Simulation summary

Within DFT (PBEsol), HfK2MgO4 [C2/m, No. 12] (+2% strain applied along the [001] axis) is found to have an electron effective mass of 0.78 electron masses.